DFT results

crystal, space group, case, functional, remark, result
TaAlN2, "P3m1, No. 156", -, AM05, doubtful: it includes the strain energy of another functional's geometry, enthalpy of formation -1.0 eV atom⁻¹
Sc5Si3, P63/mcm, "Ge substituting for Sc (8-fold site), 1 in 20", HSE06, -, energy of substitution 2.0 eV
Co2NiAl3, P3m1, "neutral Co-on-Ni antisite, 54-atom cell, from the pure elements", r2SCAN, "doubtful: the cells may differ in a second way, such as a distortion that only some of them made, so their differences needn't come from the stated change", formation enthalpy 0.4 eV
PbSn2SSe2, "I4/mmm, No. 139", "neutral vacancy on the Sn sublattice, 30 atoms per supercell", HSE06, "doubtful: the cells may differ in a second way, such as a distortion that only some of them made, so their differences needn't come from the stated change", computed largest energy gap near the Fermi level 0.340 eV; computed energy gap between occupied and unoccupied states 0.000 eV
La8Sb3As2S3, C2/m, -, PBEsol, -, polycrystalline transverse sound velocity 2.503 km s⁻¹; θD^el 269.6 K
CdNb2O6, C2/m, -, MACE-MPA-0 (machine-learned potential), -, Hill-averaged shear modulus GH 41.04 GPa; Young's modulus (Voigt–Reuss–Hill average) 108.2 GPa; largest normal-mode wavenumber at the simulation cell's Brillouin-zone center 819.7 cm^-1; Voigt-Reuss-Hill Poisson ratio ν_VRH 0.318; longitudinal sound speed in the polycrystalline material 5.436 km s⁻¹; polycrystalline transverse sound velocity 2.810 km s⁻¹
Au13Cu3, Amm2, "neutral Au vacancy (site 5 of 7), 32-atom cell", optB88-vdW, -, density of states within about 0.4 eV of the Fermi energy 0.287 states/eV per atom
TiTa3Nb2C3, P3m1, -, r2SCAN+rVV10, -, density of states within about 0.4 eV of the Fermi energy 0.457 states/eV per atom
Zr3Pd4, "R-3, No. 148", "Pt atom occupying a Pd lattice site (site 2 of 3), 1-in-16 replacement", r2SCAN-L, doubtful: it includes the strain energy of another functional's geometry, energy of substitution -0.7 eV
Pb3S2Se, Cm, -, DD-r2SCANH, -, computed largest energy gap near the Fermi level 1.145 eV; computed energy gap between occupied and unoccupied states 1.145 eV
Zn4HfSn3O12, "P-1, No. 2", -, PBEsol, -, atomic volume 11 Å3/atom
Mo5RuAl2, "P-4m2, No. 115", "neutral Al-on-Mo antisite (site 1 of 2), 32-atom host supercell, chemical potentials taken from the elemental phases", r2SCAN+rVV10, -, formation enthalpy -0.2 eV
Ga7AlN8, "P3m1, No. 156", -, LDA, -, computed largest energy gap near the Fermi level 2.115 eV; computed energy gap between occupied and unoccupied states 2.115 eV
BaTa2O6(110) surface, "C2/m, No. 12", t_film = 14.3 Å, r2SCAN+D3(BJ)-ATM, -, valence band maximum below the vacuum level 6.9 eV
AuCu5Sn5Bi, "P1, No. 1", "neutral interstitial Au, 24 atoms per supercell", r2SCAN, -, density of states within about 0.4 eV of the Fermi energy 0.333 states/eV per atom
CoPt4Ni3, C2/m, "neutral Ni-on-Pt antisite (next to 6 Ni and 6 Pt), 24-atom cell", r2SCAN, -, average outward movement of the atoms coordinating the defect site -0.040 Å; largest host-atom relaxation distance 0.060 Å
AgZnGaS3(010) surface, "Cm, No. 8", t_film = 7.6 Å, PBEsol, -, surface formation energy 0.4 J/m^2
FeIr2Pd(11-20) surface, "R-3m, No. 166", t_film = 8.1 Å, PBEsol, -, nearest-neighbor distance averaged over all atoms 2.539 Å; distance between the top and bottom atomic planes of the slab 6.867 Å; shortest nearest-neighbor distance 2.481 Å
Rh2Si(100) surface, "Pnma, No. 62", t_film = 8.0 Å, PBEsol, -, computed band gap 0.0 eV
Cs2SnCl4Br2, I4/mmm, "(100) surface, 3.8 Å film", HSEsol, -, computed lowest direct bandgap 3.897 eV
Sc2Ag3(110) surface, "I4/mmm, No. 139", t_film = 4.9 Å, HSE06, -, computed band gap 0.0 eV
MgHgZnCdS4, "Cm, No. 8", -, LDA, -, computed band gap 0.9 eV
polar orthorhombic HfO2, "Pca2_1, No. 29", "W atom occupying a Hf lattice site, 1-in-8 replacement", LDA, doubtful: it includes the strain energy of another functional's geometry, energy of substitution 6.5 eV
Sr2SnO4, P42/ncm, "Re substituting for Sn, 1 in 4", MACE-MPA-0 (machine-learned potential), -, energy of substitution 1.3 eV